| Compound | Space group | System | Theory | Remark | Work function [eV] | experimental value |
|---|---|---|---|---|---|---|
| RhPd | - | slab model of the (110) surface, roughly 8 Å in thickness, a {100} face of the cubic parent, outermost palladium substituted with platinum | WC | - | 5.3 | - |
| RuNi | - | slab model of the (100) surface, roughly 8 Å in thickness, a {111} face of the cubic parent, outermost nickel substituted with rhodium | DFT-PBEsol | - | 5.4 | - |
| FeB-type titanium monosilicide | Pnma | (100) facet, film thickness 16.3 Å | DFT (LDA) | - | 3.2 | - |
| CoTi | Pm-3m | (110) surface, 4.2 Å film | RPBE | doubtful | 3.5 | - |
| alpha-zirconium | P6₃/mmc | (10-10) facet, film thickness 16.5 Å | DFT-PBE | - | 3.8 | Zr (P63/mmc): work function = 4.12 eV (thermionic emission) |
| AuO₂ (gold dioxide) | - | slab model of the (001) surface, ≈7 Å thick, Au → Cu substitution at the outermost Au sites | revPBE | - | 6.5 | - |
| Fe₂SeS | - | 2D sheet | DFT (LDA) | - | 4.8 | - |
| InBiPBr | - | S substituting for Br in a sheet, under +2% of biaxial strain in its plane, 25% S | WC | doubtful | 5.4 | - |